DFT results

[r2SCAN] Ca3Hf2ZrN6 (C2/m): slope of Eg versus pressure = -9.7 meV/GPa, theoretical hydrostatic deformation potential of the gap (dE_g/dlnV) = 1.74 eV, theoretical volume deformation potential of the minimum direct band gap = 2.23 eV, bulk modulus = 179 GPa
[r2SCAN] Bi2Ti4O11 (C2/c): slope of Eg versus pressure = -1.8 meV/GPa, theoretical hydrostatic deformation potential of the gap (dE_g/dlnV) = 0.22 eV, theoretical volume deformation potential of the minimum direct band gap = -1.13 eV, bulk modulus = 123 GPa
[r2SCAN+rVV10] CaGaSb (Pnma): slope of Eg versus pressure = 0.9 meV/GPa, theoretical hydrostatic deformation potential of the gap (dE_g/dlnV) = -0.04 eV, theoretical volume deformation potential of the minimum direct band gap = 0.08 eV, bulk modulus = 44.3 GPa
[r2SCAN] Ba3Yb2O5Te (P4/mmm): slope of Eg versus pressure = 64.8 meV/GPa, theoretical hydrostatic deformation potential of the gap (dE_g/dlnV) = -4.38 eV, theoretical volume deformation potential of the minimum direct band gap = -6.27 eV, d(log moment)/d(log volume) = -0.09, bulk modulus = 67.7 GPa
[r2SCAN+rVV10] CsPCl6 (R-3m): slope of Eg versus pressure = -89.9 meV/GPa, theoretical hydrostatic deformation potential of the gap (dE_g/dlnV) = 1.38 eV, theoretical volume deformation potential of the minimum direct band gap = 2.33 eV, bulk modulus = 15.3 GPa
[r2SCAN+rVV10] C16H12NiO12 (P-1): slope of Eg versus pressure = -117 meV/GPa, theoretical hydrostatic deformation potential of the gap (dE_g/dlnV) = 2.56 eV, theoretical volume deformation potential of the minimum direct band gap = 2.56 eV, d(log moment)/d(log volume) = -0.02, bulk modulus = 21.8 GPa
[r2SCAN] Ba5Ru2O9Br2 (P63/mmc): slope of Eg versus pressure = -10.9 meV/GPa, theoretical hydrostatic deformation potential of the gap (dE_g/dlnV) = 0.55 eV, theoretical volume deformation potential of the minimum direct band gap = 0.52 eV, d(log moment)/d(log volume) = 0.11, bulk modulus = 50.9 GPa
[r2SCAN] LiAlSi (F-43m): slope of Eg versus pressure = -23.6 meV/GPa, theoretical hydrostatic deformation potential of the gap (dE_g/dlnV) = 1.59 eV, theoretical volume deformation potential of the minimum direct band gap = -0.01 eV, bulk modulus = 67.3 GPa